Computed values

gaseous V(O)H3, name: trihydridooxovanadium by ωB97M-V without VV10//ωB97X-D3(BJ) (remark: not checked against measurements) → electronic contribution to the mean static polarizability 6.48 Å3
fluorite CaF2, H interstitial neighboring the H interstitial (H_i–H_i), charge 0, atom: Ca with 8 F at 2.34 to 2.38 Å and 1 H at 2.55 Å, 2.5 Å from the defect by r2SCAN ΔSCF (remark: such values missed their lab check, which had only other elements) → ΔBE(Ca 2p) vs. defect-free bulk 0.11 eV, initial-state contribution to the Ca 2p core-level shift relative to the perfect crystal 0.13 eV, final-state relaxation contribution to the Ca 2p BE shift from the perfect-lattice value -0.02 eV
InGaZnO4 quenched into the amorphous state at 270 K ps⁻¹, O atom (bonded to 1 In, 2 Ga and 1 Zn at 1.94 to 2.26 Å), quenched, defect-free, sample ID 4 by HSE06 on r2SCAN geometries (remark: such values missed their lab check; a learned potential made the glass) → electric quadrupole coupling constant C_Q of the O-17 nucleus -2.22 MHz
Hf-substituted perovskite SrTiO3 (1 Hf on Ti sites per 4 formula units), (001) thin film with in-plane lattice fixed to that of SrMoO3, P1 symmetry, pseudocubic notation with a ≤ b by r2SCAN+rVV10 (remark: not checked against measurements; for one orientation of the dopants) → a-axis lattice constant 3.961 Å, b lattice parameter 3.961 Å, cell parameter along the c axis 3.954 Å, V per formula unit 62.03 Å3, mean interoctahedral B–X–B bond angle 167.2 °, largest deviation of α, β or γ from 90° 0.1 °
a-SiO2 (4.1 F/nm²), etch step (*O)2SiF2 + CH3F(g) → (*O)SiF3 + *OCH3 (CH3F breaking the Si-O back bond), reacting Si: initial d(Si-F) = 1.56, 1.58 Å, d(Si-O) = 1.60, 1.61 Å, 1.61 Å bond broken, 1.45 nm² supercell by r2SCAN+rVV10 (remark: one patch of a glass that a learned potential made; one site of one small amorphous model; the surface is metastable, as it has a lower form; charges from the smooth valence density) → Σq_Bader (gas-derived atoms, TS) -0.09 e, combined Bader charge of the atoms originally in the gas phase, with the products still adsorbed -0.21 e
the aqueous cleavage of the Ge-H bond of Ge(GeH3)3-H (a cluster model of germanium) by F⁻, 3 further explicit waters, etchant at 1 mol/L, direct path with no adduct by r2SCAN-D4/SMD//B3LYP-D4 (remark: this method missed its lab check; the change with temperature is unreliable; ωB97M-V's barriers for Ge and SiGe are far above those from measured etch rates) → per-bond log10 TST rate (rate in s⁻¹) for 1 M etchant at T = 80 °C -12.0
an extra Sb atom in amorphous Al2O3, mean over cells' lowest sites by PBEsol on r2SCAN geometries (remark: not checked against measurements; a learned potential made the glass) → (+3/+1) transition level above the valence band 1.52 eV, (+1/−1) transition level above the valence band 2.54 eV
the reaction RhCl(CO)2* → Rh(CO)2* + Cl* on Rh(111) precovered with 23.8 B per nm², 1.01 nm² cell by harmonic transition-state theory on rev-vdW-DF2 (remark: this method missed its lab check on clean surfaces' barriers; the layer has a lower arrangement that the search missed; the barrier may be too high, as the path starts above the reactants' lowest state; the saddle has no imaginary mode on a rigid slab; the surface itself rearranges; the layer rearranges into a lower form than its reference; may be too fast, as any rise to the separated fragments isn't counted) → log10 of the reactive sticking coefficient at 300 °C 0.0
amorphous In-Ga-Zn oxide (In:Ga:Zn = 1:3:2), Zn atom (neighbours O at 1.92, 1.95, 1.98 and 2.01 Å; nearest metal Ga at 3.01 Å; 3.26 Å from the defect) at an O vacancy (charge +2; the missing O was bonded to 1 In, 1 Ga and 1 Zn; nearest metals Zn at 2.4 Å, In at 2.5 Å, Ga at 2.8 Å, Zn at 3.1 Å and Zn at 3.3 Å) by r2SCAN ΔSCF (remark: not checked against measurements; a learned potential made the glass; without the cell's charged background, about 0.2 eV higher per unit of positive charge) → ΔE_B(Zn 2p) with respect to the pristine-film Zn average -0.55 eV
gas-phase electron-impact dissociative ionization ScCl2(SH) + e⁻ → Cl⁺ + ScCl(SH) + 2e⁻ by CCSD(T)//ωB97X-D3(BJ) (remark: not checked against measurements) → thermochemical threshold E_th(0 K) 18.22 eV
reaction Ru(C2H5)Cp(CO)2* + O* → Ru(cyclo[CCHCHCHCH])(C2H5)(CO)2* + OH* on Ru(0001) precovered with 5.0 O per nm², in-plane cell area 1.59 nm² by rev-vdW-DF2 → C-H bond length in the transition state (breaking bond) 1.31 Å, forming H-O bond distance at the TS 1.35 Å, ν‡ (magnitude of the imaginary frequency, fixed slab) 1292 cm^-1, net atomic Bader charges summed over the adsorbate in the transition state -1.39 e, zero-point vibrational energy correction to the forward reaction barrier -0.16 eV
clean TiN(100), tetrakis(dimethylamido)hafnium adsorbed on a full inhibitor layer of trimethoxy(propyl)silane (bound by Si(nPr)(OMe)3 → SiC5H13O2* + CH3O*; 1.7 per nm²), less one molecule per cell,, A = 1.78 nm² per cell by optB88-vdW//r2SCAN+rVV10 (remark: not checked against measurements; its electronic state is in doubt) → energy of molecular adsorption, with negative values meaning bound -1.28 eV
InAs (space group F-43m), intrinsic SF on (111), 3% compressive strain normal to the plane, including the work done against the constant normal stress, periodic repeat of 48 Å by r²SCAN (remark: not checked against measurements; a shift away from the gap comes only from the repetition) → calculated bandgap narrowing 0.009 eV, valence band edge shift with respect to the perfect crystal 0.013 eV, conduction band minimum relative to that of the pristine bulk 0.004 eV
coincidence interface of B20 CoSi(001) with TiN(001), 4:9 coincidence cell, rotation angle 0°, TiN strained by -2.4% and -2.4% by RPBE (remark: not checked against measurements; an idealized interface; the interface was relaxed in a higher electronic state; its electronic or magnetic state is unsure) → work of separation on the CoSi side of the interface, with the CoSi interfacial layer left behind 2.45 J/m^2
zinc-blende SiGe (space group F-43m), interstitial Ge, an ordered alloy, net spin 1 μB at charge +1 and 0 μB at charge 0, in a metastable form at charge +1 by HSE06 (remark: one charge is never the lowest (negative U); the same atoms are lower as another defect) → (+1/0) donor level above the valence band 0.11 eV, (+1/0) donor level below the conduction band 0.98 eV
gaseous InMeCl, name: chloro(methyl)indium by ωB97M-V//ωB97X-D3(BJ) → In 5s component of the MO hosting the attached electron after geometry relaxation of the anion 33 %, In 5p component of the MO hosting the attached electron after geometry relaxation of the anion 25 %, C 2p component of the MO hosting the attached electron after geometry relaxation of the anion 24 %, Cl 3p component of the MO hosting the attached electron after geometry relaxation of the anion 6 %, proportion of the added electron's orbital lying outside the occupied shells of the free atoms at the optimized anion geometry 5 %, excess-electron orbital RMS radius (optimised anion) 2.2 Å
the gas-phase reaction Li(OMe) → Li + OMe by a collision-limit estimate on CCSD(T)//PBE0-D3(BJ) (remark: not checked against measurements) → log₁₀ of the upper-bound high-pressure-limit rate coefficient in s⁻¹ at 200 °C -25.2, log₁₀ of the upper-bound high-pressure-limit rate coefficient in s⁻¹ at 300 °C -17.9, log₁₀ of the upper-bound high-pressure-limit rate coefficient in s⁻¹ at 400 °C -12.8
amorphous ZrO2, reaction Zr-O + NH3 → Zr-NH2 + H-O of one molecule with one Zr-O bond, at one 2.02 Å bond picked as typical, with the attacked Zr bonded to 7 O, and the leaving O to 3 Zr at angles of 107° and 145° to the bond by transition-state theory on r2SCAN+rVV10 (remark: not checked against measurements; a learned potential made the glass; other bonds change too; may be several orders of magnitude too high; the search is unsure in glasses with a metal; rough, as the saddle's unstable mode wasn't resolved; the attacked bond doesn't fully break; no tunnelling or back reaction) → log10(r/s⁻¹) for the per-bond rate r at 25 °C and an equilibrium gas pressure of 1 bar -45.7
ZrO2 (polar orthorhombic Pca2₁) doped with Pb on 3.12% of the cation sublattice and charge-balanced by vacancies on 1.56% of O sites, relaxed lattice parameters and positions (zero stress), one Zr31PbO63 SQS, no configurational averaging by LDA (remark: not checked against measurements) → calculated E_g (counting any defect levels) 2.95 eV
SiH2Cl adsorbed on Ni/Si-terminated NiSi(111) by r2SCAN+rVV10//rev-vdW-DF2 (remark: the same calculation in rev-vdW-DF2 missed its lab check) → energy of formation from SiH4(g), HCl(g) and H2(g) -1.88 eV
β-Si3N4, substitutional Al impurity at the Si site (Al_Si), charge 0, spin 1/2, about Cs symmetry, nucleus: Si with 4 N at 1.73 to 1.74 Å, 4.25 Å from the atom with the most spin, mean of 2 alike by PBEsol on HSE06 geometries → integrated spin magnetization in the atom's Voronoi volume -0.001 electrons
Ba2N (space group R-3m), relaxed using the r2SCAN functional by r²SCAN (remark: without dispersion, so weakly bound layers or chains may lie too far apart) → ballistic-limit conductance per cross-sectional area, current crossing the (0001) plane 0.0605 ×10¹⁵ S/m², ballistic-limit conductance per cross-sectional area, current crossing the (10-10) plane 0.230 ×10¹⁵ S/m², ballistic-limit conductance per cross-sectional area, current crossing the (11-20) plane 0.242 ×10¹⁵ S/m², ballistic-limit conductance per cross-sectional area, current crossing the (10-11) plane 0.229 ×10¹⁵ S/m²
ZrHfO4 (space group P-1), substitutional Ti impurity at the Hf site (Ti_Hf), ordered structure, atoms exchanged with the bulk elements by HSE06 (remark: a hybrid suits this metal reservoir poorly; not checked against measurements) → defect formation energy at mid-gap 1.83 eV, defect charge state q (E_F at midgap) 0.00 e, formation energy at the VBM for charge state 0 1.83 eV, formation energy at the VBM for charge state -1 5.57 eV, formation energy at the VBM for charge state -2 10.76 eV
Ba-substituted perovskite SrTiO3 (1 Ba on Sr sites per 4 formula units), (110) film at -2% biaxial strain, space group Pmm2, pseudocubic axes a ≤ b, single domain at 0 K and fixed strain by LDA (remark: the same calculation in r2SCAN+rVV10 missed its lab check; functionals disagree over twofold along one direction; functionals disagree on how polar it is; for one orientation of the dopants; the cell is polar, so this may be a frozen ferroelectric's response; omits the quantum motion that keeps real SrTiO3 non-polar) → lowest principal value of the static dielectric constant κ 109, second-largest principal static dielectric constant 419, largest principal component of the total (electronic + ionic) static dielectric tensor 464